We ran r2SCAN+rVV10//rev-vdW-DF2 on the reaction AlCl3* → AlCl2* + Cl* on Al-terminated γ-TiAl(110) precovered with 8.8 Cl per nm² (1.37 nm² cell) (remark: the same calculation in rev-vdW-DF2 missed its lab check on clean surfaces' barriers; the surface itself rearranges; the layer rearranges into a higher form than its reference, and a lower one may exist; an adsorbed state may be short-lived; the layer has a lower arrangement that the search missed; the search may have missed a lower arrangement of the layer; may include a further rebuilding of the surface; the layer is metastable; only an estimate, as no saddle converged; the slab's lower magnetic state isn't used) and found that its E_TS − E_IS, with the adsorbed reactant as initial state is 1.24 eV.

We ran rev-vdW-DF2 on the reaction MoH2(EtCp)2* → MoH(EtCp)2* + H* on Mo(110) precovered with 9.1 CO per nm² (1.75 nm² cell) (remark: this method missed its lab check on clean surfaces' barriers; an adsorbate's ring lies on the surface, and has nearly left its metal; an adsorbed state may be short-lived) and found that its E_TS − E_IS, with the adsorbed reactant as initial state is 0.34 eV.

When the reaction [CH3][N]1[SiH]2[N]([CH3])[C]12[CH3]* → cyclo[C(CH3)(NCH3)N(CH3)SiH]* on Ni/Si-terminated NiSi(010) (axes b < a < c) is calculated with rev-vdW-DF2 (remark: this method missed its lab check; a pose with a barely broken bond is lower; it probably has a faster way to split; further bonds break past the saddle; the top lies below the separated reactants or products), the E_TS − E_IS, with the adsorbed reactant as initial state is 0.36 eV.

We ran rev-vdW-DF2 on the reaction SiH3Cl* → SiH2Cl* + H* on Si-terminated CoSi2(111) precovered with 1.3 iPr-amd per nm² (1.49 nm² cell, iPr-amd: N,N'-diisopropylacetamidinate) (remark: this method missed its lab check on clean surfaces' barriers; DFT didn't follow the whole path) and found that its E_TS − E_IS, with the adsorbed reactant as initial state is 0.57 eV and its E_a,rev (from separately adsorbed products) is 1.53 eV.

When the reaction Al(Me-amd)Cl2* → Al(Me-amd)Cl* + Cl* on Al-terminated NiAl(100) (Me-amd: N,N'-dimethylacetamidinate) is calculated with r2SCAN+rVV10//rev-vdW-DF2 (remark: the same calculation in rev-vdW-DF2 missed its lab check), the E_TS − E_IS, with the adsorbed reactant as initial state is 0.53 eV and the E_a,app (from the gas-phase reactant) is -3.21 eV.

When the reaction Ir(EtCp)(chd)* → Ir(EtCp)* + chd* on Ir(111) precovered with 5.0 O per nm² (1.61 nm² cell, chd: 1,3-cyclohexadiene) is calculated with RPBE//rev-vdW-DF2 (remark: an adsorbed state may be short-lived; the path may rise further; only an estimate, as no saddle converged; the reactant is unbound in this method, so this means little), the E_TS − E_IS, with the adsorbed reactant as initial state is 0.45 eV.

When the reaction Rh(acac)(CO)2* → Rh(CO)2* + acac* on Rh(111) precovered with 5.1 C2H5 per nm² (1.57 nm² cell, acac: acetylacetonate) is calculated with r2SCAN+rVV10//rev-vdW-DF2 (remark: the same calculation in rev-vdW-DF2 missed its lab check on clean surfaces' barriers; the barrier may be too high, as the path starts above the reactants' lowest state; a lower path may have been missed; the slab's lower magnetic state isn't used), the E_TS − E_IS, with the adsorbed reactant as initial state is 2.20 eV and the E_a,app (from the gas-phase reactant) is -0.03 eV.

When the reaction Al(C2H5)3* → Al(C2H5)2* + C2H5* on Al/Ru-terminated RuAl(110) is calculated with optB88-vdW//rev-vdW-DF2 (remark: the same calculation in rev-vdW-DF2 missed its lab check), the E_TS − E_IS, with the adsorbed reactant as initial state is 0.41 eV and the E_a,app (from the gas-phase reactant) is -1.90 eV.

When the reaction HfHCpCl* → HfHCl* + (Cp)* on Hf/N-terminated HfN(100) is calculated with RPBE//rev-vdW-DF2 (remark: close to its periodic image, so may depend on the cell's size; a much lower path may exist; DFT didn't follow the whole path), the E_TS − E_IS, with the adsorbed reactant as initial state is 1.69 eV.

We ran RPBE//rev-vdW-DF2 on the reaction (Cp)* → cyclo[CCHCHCHCH]* + H* on Si-terminated PtSi(011) (axes b < a < c) precovered with 15.8 Si per nm² (1.58 nm² cell) (remark: the surface itself rearranges; the layer rearranges into a higher form than its reference, and a lower one may exist; an adsorbed state may be short-lived; the search may have missed a lower arrangement of the layer) and found that its E_TS − E_IS, with the adsorbed reactant as initial state is 1.34 eV.

When Al–Cp bond cleavage in CpAl(CH$_{3}$CH(CH$_{2}$)CH$_{3}$)2* yielding Al(CH$_{3}$CH(CH$_{2}$)CH$_{3}$)2* and surface-bound Cp on the Al/Co termination of CoAl(110) is calculated with rev-vdW-DF2 (remark: this method missed its lab check; an adsorbate's ring lies on the surface, and has nearly left its metal; the barrier may be too low, as DFT didn't follow the whole path), the E_TS − E_IS, with the adsorbed reactant as initial state is 0.61 eV.

We ran r2SCAN+rVV10//rev-vdW-DF2 on the reaction AlH2(Me-amd)* → AlH2* + Me-amd* on Al/Cu-terminated η2-CuAl(001) (axes b < c < a) (Me-amd: N,N'-dimethylacetamidinate) (remark: the same calculation in rev-vdW-DF2 missed its lab check) and found that its E_TS − E_IS, with the adsorbed reactant as initial state is 0.40 eV and its E_a,app (from the gas-phase reactant) is -2.15 eV.

We ran r2SCAN+rVV10//rev-vdW-DF2 on the reaction cyclo[CH(Si)CHCHCHCH]* → (Cp)* + Si* on Si/Ti-terminated Ti5Si3(0001) (remark: the same calculation in rev-vdW-DF2 missed its lab check; run without spin, with rev-vdW-DF2's change with spin added; the program warned about an electronic state) and found that its E_TS − E_IS, with the adsorbed reactant as initial state is 0.08 eV.

We ran r2SCAN+rVV10//rev-vdW-DF2 on HCOOH* → COOH* + H* on Ru(0001) at a MeCp precoverage of 1.9 nm⁻² (1.59 nm² cell) (remark: the same calculation in rev-vdW-DF2 missed its lab check on clean surfaces' barriers) and found that its E_TS − E_IS, with the adsorbed reactant as initial state is 0.06 eV and its E_a,rev (from separately adsorbed products) is 1.19 eV.

We ran r2SCAN+rVV10//rev-vdW-DF2 on the fragmentation CHCHCHCHC(a) → CHCHC(a) + C2H2(a) on (210)-oriented HfSi with silicon termination (axis convention b < c < a) (remark: the same calculation in rev-vdW-DF2 missed its lab check; a much lower path may exist) and found that its E_TS − E_IS, with the adsorbed reactant as initial state is 1.69 eV.

We ran RPBE//rev-vdW-DF2 on Zr–Br bond cleavage in ZrBr* on Al-terminated D0₂₃-ZrAl3(110) and found that its E_TS − E_IS, with the adsorbed reactant as initial state is 1.19 eV.